Calculated properties

Crystal & Symmetry & System & Method & Remark & Result \\
\hline
tetragonal Ba$_{2}$Pt$_{2}$Pd$_{2}$P$_{3}$ & I$\bar{4}$m2 & - & r2SCAN meta-GGA & - & electronic density of states near the Fermi level (within about 0.2 eV) 0.385 states/eV per atom; Hill shear modulus 43.37 GPa; Young's modulus (Voigt–Reuss–Hill average) 114.7 GPa; elastic stiffness constant C$_{11}$ 153.2 GPa; elastic stiffness constant C$_{12}$ 85.16 GPa; elastic stiffness constant C$_{13}$ 77.90 GPa \\
hexagonal Hf$_{3}$Ti$_{3}$GeSi$_{2}$ & P$\bar{6}$2m & - & DFT-LDA & - & electronic density of states near the Fermi level (within about 0.2 eV) 0.559 states/eV per atom \\
tetragonal AuCu$_{2}$Al & P4/mmm & - & DFT-LDA & - & electronic density of states near the Fermi level (within about 0.2 eV) 0.301 states/eV per atom; average v$_{F}$ 10.52 10⁵ m/s \\
hexagonal Fe$_{3}$AlGe$_{2}$ & P6/mmm & - & r2SCAN meta-GGA & - & electronic density of states near the Fermi level (within about 0.2 eV) 0.410 states/eV per atom; spin polarisation of the electronic states near the Fermi level -11.36 %; highest spin magnetic moment among all atomic sites 2.189 μ_B \\
orthorhombic Y$_{4}$Pt$_{3}$Ga & Pmm2 & -2% (001) biaxial strain & r2SCAN+SOC & - & electronic density of states near the Fermi level (within about 0.2 eV) 0.678 states/eV per atom \\
tetragonal PdAu$_{2}$Zn$_{5}$ & I4/mmm & under 12 GPa pressure & LAK & - & electronic density of states near the Fermi level (within about 0.2 eV) 0.201 states/eV per atom \\
tetragonal MoRh$_{8}$ & I4/mmm & -3% (001) biaxial strain, out-of-plane dimension fixed & MS-B86bl & - & electronic density of states near the Fermi level (within about 0.2 eV) 0.885 states/eV per atom \\
tetragonal Nb$_{2}$MnFeIr$_{2}$Al$_{2}$ & P$\bar{4}$m2 & -0.75% (001) biaxial strain & r2SCAN meta-GGA & - & electronic density of states near the Fermi level (within about 0.2 eV) 0.182 states/eV per atom; spin polarisation of the electronic states near the Fermi level 75.99 %; highest spin magnetic moment among all atomic sites 1.671 μ_B; E$_{strain}$ -51.79 meV per atom; avg. in-plane stress (+ = tension) -2.738 GPa \\
orthorhombic Sr$_{2}$Si$_{3}$ & Cmcm & +1.2% (001) biaxial strain & r2SCAN meta-GGA & - & electronic density of states near the Fermi level (within about 0.2 eV) 0.444 states/eV per atom; E$_{strain}$ 2.358 meV per atom; avg. in-plane stress (+ = tension) 1.254 GPa \\
monoclinic PtV$_{2}$S$_{2}$Se$_{4}$ & C2/m & - & HSE06+D3(BJ) & - & electronic density of states near the Fermi level (within about 0.2 eV) 0.161 states/eV per atom \\
orthorhombic ordered PbSi$_{0.25}$Ge$_{0.75}$ & Pmm2 & fixed Sn$_{4}$SiGe$_{3}$ cell & optB86b-vdW & - & electronic density of states near the Fermi level (within about 0.2 eV) 0.241 states/eV per atom \\
hexagonal Sr$_{2}$CoCuP$_{2}$ & P$\bar{6}$m2 & - & WC & - & electronic density of states near the Fermi level (within about 0.2 eV) 0.670 states/eV per atom \\
Pt5CoAl4 & P4/mmm & - & BEEF-vdW & doubtful: it relaxed to a cell whose proportions differ from the given one's by over 8% & electronic density of states near the Fermi level (within about 0.2 eV) 0.686 states/eV per atom; spin polarisation of the electronic states near the Fermi level -43.48 %; highest spin magnetic moment among all atomic sites 1.900 μ_B \\
tetragonal Ru$_{4}$Rh$_{3}$ & I4/mmm & - & v2-sregTM & - & electronic density of states near the Fermi level (within about 0.2 eV) 1.089 states/eV per atom \\
tetragonal Hf$_{4}$Fe$_{3}$Rh & P4/mmm & - & HSE12s & - & electronic density of states near the Fermi level (within about 0.2 eV) 0.449 states/eV per atom; highest spin magnetic moment among all atomic sites 2.963 μ_B \\
rhombohedral Pt$_{3}$Mn$_{4}$ & R3 & - & DFT (PBEsol) & not the ground state; doubtful: the cells may be in different spin or electronic states, so their differences needn't come from the stated change & electronic density of states near the Fermi level (within about 0.2 eV) 1.047 states/eV per atom; spin polarisation of the electronic states near the Fermi level 30.66 %; highest spin magnetic moment among all atomic sites 3.544 μ_B \\
hexagonal Mo$_{4}$AuGeC$_{2}$ & P$\bar{6}$m2 & -1.6% [11$\bar{2}$0] uniaxial strain & r2SCAN meta-GGA & - & electronic density of states near the Fermi level (within about 0.2 eV) 0.534 states/eV per atom; E$_{strain}$ 2.386 meV per atom; uniaxial stress σ (positive in tension) -3.619 GPa \\
trigonal Fe$_{2}$Pt$_{7}$ & P$\bar{3}$1m & +1.5% axial strain along [0001] at fixed cross-section & DFT (PBEsol) & - & electronic density of states near the Fermi level (within about 0.2 eV) 0.944 states/eV per atom; spin polarisation of the electronic states near the Fermi level -23.96 %; highest spin magnetic moment among all atomic sites 3.112 μ_B; magneto-crystalline anisotropy energy per atom (positive values indicate an easy axis) -0.465 meV per atom; K$_{u}$ -5.093 MJ/m³; orbital moment of the most magnetic element 0.080 μ_B \\
tetragonal Mg$_{4}$InSe$_{5}$ & I4/mmm & - & BLYP & - & electronic density of states near the Fermi level (within about 0.2 eV) 0.060 states/eV per atom \\
orthorhombic TaCoNiAl$_{5}$ & Pmm2 & - & optPBE-vdW & - & electronic density of states near the Fermi level (within about 0.2 eV) 0.486 states/eV per atom \\
orthorhombic V$_{3}$Hf$_{4}$Ga & Pmmm & - & r2SCAN meta-GGA & - & electronic density of states near the Fermi level (within about 0.2 eV) 0.467 states/eV per atom; spin polarisation of the electronic states near the Fermi level -72.03 %; highest spin magnetic moment among all atomic sites 2.316 μ_B \\
cubic Ti$_{2}$Pt$_{6}$B & Fm$\bar{3}$m & - & DFT-LDA & - & electronic density of states near the Fermi level (within about 0.2 eV) 1.496 states/eV per atom; spin polarisation of the electronic states near the Fermi level 44.41 %; highest spin magnetic moment among all atomic sites 0.803 μ_B \\
tetragonal HfZr$_{2}$Cu & P4/mmm & - & PBEsol+SOC & - & electronic density of states near the Fermi level (within about 0.2 eV) 0.783 states/eV per atom \\
orthorhombic CTe$_{2}$ (carbon ditelluride) & Cmce & under 3 GPa pressure & DFT-LDA & - & electronic density of states near the Fermi level (within about 0.2 eV) 0.117 states/eV per atom \\
tetragonal Au$_{4}$Sn$_{2}$BiSb & I$\bar{4}$m2 & - & HSE06 hybrid DFT & - & electronic density of states near the Fermi level (within about 0.2 eV) 0.342 states/eV per atom \\
orthorhombic Zn$_{7}$Cu & Fmmm & -1.5% (010) biaxial strain & HSE06 hybrid DFT & doubtful: the k-mesh, or the interpolation on it, may be too coarse & electronic density of states near the Fermi level (within about 0.2 eV) 0.257 states/eV per atom \\
monoclinic ordered Sn$_{0.875}$Si$_{0.125}$ & Cm & - & DFT (PBEsol) & - & electronic density of states near the Fermi level (within about 0.2 eV) 0.074 states/eV per atom \\
cubic Ca$_{6}$Ga$_{2}$O & Fm$\bar{3}$m & - & HSE06 hybrid DFT & - & electronic density of states near the Fermi level (within about 0.2 eV) 0.888 states/eV per atom; elastic stiffness constant C$_{11}$ 12.36 GPa; elastic stiffness constant C$_{12}$ 48.59 GPa; elastic stiffness constant C$_{44}$ 36.75 GPa \\
rhombohedral Mg$_{4}$Au$_{3}$Ga & R$\bar{3}$m & - & r2SCAN meta-GGA & - & electronic density of states near the Fermi level (within about 0.2 eV) 0.269 states/eV per atom \\
ScIrSi3 & I4mm & - & vdW-DF3-opt1 & - & electronic density of states near the Fermi level (within about 0.2 eV) 0.328 states/eV per atom \\
rhombohedral Ta$_{5}$C$_{3}$As$_{2}$ & R$\bar{3}$m & fixed Ta$_{5}$C$_{3}$P$_{2}$ cell & HSE12s & - & electronic density of states near the Fermi level (within about 0.2 eV) 0.273 states/eV per atom \\
monoclinic VHg & P2$_{1}$/m & - & mBEEF & doubtful & electronic density of states near the Fermi level (within about 0.2 eV) 0.830 states/eV per atom \\